Q: What does r2SCAN+rVV10 give for the reaction N-H* + Zr(NMe2)4 → N-Zr(NMe2)3* + HNMe2 (first ligand exchange) on α-cristobalite SiO$_{2}$(101) at a coverage of 4.9 NH$_{2}$ nm⁻² (1.63 nm² cell) (remark: the surface is metastable, as it has a lower form)?
A: The length of the newly formed Zr-N bond in the product is 2.07 Å.

Q: What does r2SCAN+rVV10 give for the reaction N-H* + ZrCl4 → N-ZrCl3* + HCl (first ligand exchange) on 2×1-reconstructed silicon (100) surface with each dimer capped by one NH$_{2}$ and one H, every NH$_{2}$ at the same end along the row (1.18 nm² cell)?
A: The new Zr-N bond length in the product is 2.03 Å.

Task: estimate the r2SCAN+rVV10 result for the reaction N-H* + Zr(NMe2)4 → N-Zr(NMe2)3* + HNMe2 (first ligand exchange) on β-Si$_{3}$N$_{4}$(0001), surface coverage 6.0 NH$_{2}$ nm⁻² and 6.0 NH nm⁻² (1.50 nm² cell).
Answer: length of the newly formed Zr-N bond in the product 2.14 Å